HSE06-D3(BJ)//r2SCAN+rVV10 gives the ligand transfer O* + SOBr2 → O-SOBr* + Br*, which hands Br to a top Zn atom (originally bonded to 3 O) on bare (10-10) face of hexagonal wurtzite ZnO (lateral cell area of 1.34 nm²) (remark: not checked against measurements; a higher saddle may lie on the way; a lower path may exist; other bonds change too; the saddle covers only a later part of the step) an activation barrier relative to the initial state of 0.08 eV and an apparent activation barrier relative to the separated reactants of -3.30 eV.
r2SCAN+rVV10 gives an S atom (bonded to H and C, and to Ge of the surface) of intact adsorbed BuSH on bare Ge(100) slab with p(2×2) dimer buckling (surface coverage 0.78 nm⁻²) a length of the S–H bond of 1.35 angstrom, a length of the S–C bond of 1.82 angstrom, a d(S–Ge_surf) of 2.47 angstrom and a height above the topmost non-hydrogen atom of the adsorbate-free surface of 1.7 angstrom.
r2SCAN ΔSCF predicts that an In atom (neighbours O at 2.19, 2.23, 2.23, 2.29 and 2.42 Å; H at 1.78 Å; nearest metal Zn at 2.94 Å; 1.78 Å from the defect) at an O vacancy holding one H (charge -1; as H on metal; the missing O was bonded to 4 In; nearest metals In at 1.7 Å, In at 1.9 Å, In at 2.6 Å, In at 2.6 Å and In at 4.0 Å) in a-InGaZnO (In:Ga:Zn = 10:1:1) (remark: not checked against measurements; a learned potential made the glass; it may ionize in a larger cell; metals trap two of the electrons, and in HSE06 such forms are almost never as stable as charge +1; without the cell's charged background, about 0.2 eV higher per unit of positive charge) has an In 3d core-level binding energy shift relative to the In average in the defect-free film of -0.01 eV.
optB88-vdW//rev-vdW-DF2 gives O*-assisted transformation of adsorbed Ir(acac) into Ir(CH3C(O)CHC(CH2)O)* on Ir(100), with OH* as co-product (acac: acetylacetonate) (remark: this method puts whole depositions too far uphill) a ΔE_rxn (species adsorbed separately) of -0.52 eV.
DFT (r2SCAN) predicts that Si-for-Ni substitution at the NiAl(110)‖w-AlN(000-1) (N-terminated) coincidence interface (solute replacing the most open Ni atom, one per 0.93 nm², 8:11 surface-cell coincidence, 12.4° rotation, strain on AlN 3.7% and -2.7%) (remark: not checked against measurements; an idealized interface, with no sites tried inside the AlN) has an energy change on moving the solute from a substitutional site in bulk NiAl to the segregation site of -1.63 eV.
LDA on r2SCAN+rVV10 geometries predicts that a short-circuited Mo(110)/HfO2(001)/Mo(110) capacitor with a polar Pca2_1 film (8 cation planes thick, bcc Mo strained to fit the film, abrupt single-domain model, polarization counted from cubic fluorite, with 1/2 O removed for each outermost cation at its top interface) (remark: not checked against measurements) has a ferroelectric modulation of the two-interface mean electron barrier (P↑ minus P↓) of -0.65 eV and an areal energy difference ΔE/A (polarised up minus polarised down) of 0.21 J m-2.
r2SCAN on HSE06 geometries predicts that the F interstitial complexed with a Ti-on-Si substitution in 4H-silicon carbide (P63mc) (4H polytype, charge 0, spin 1/2, on the quasi-cubic site of Si, about Cs symmetry, nucleus: F with 1 C at 1.43 Å and 1 Ti at 1.87 Å, part of the defect, 1.87 Å from the atom with the most spin) (remark: this charge is never the stable one; rough, as it's sensitive to the k-mesh; in a test radical the isotropic part was over 25% off the all-electron value) has a Fermi contact hyperfine constant for ¹⁹F of 50.8 MHz and an axial component b of the fluorine-19 hyperfine interaction (A∥ = a_iso + 2b) of 6.27 MHz.
PBE0-D3(BJ)//ωB97X-D3(BJ) predicts that the gas-phase dissociative ionization e⁻ + MoCl5(hmds) → MoCl5⁺ + hmds + 2 e⁻ (hmds: bis(trimethylsilyl)amido) (remark: not checked against measurements) has a reaction threshold energy from thermochemistry at 0 K of 10.56 eV.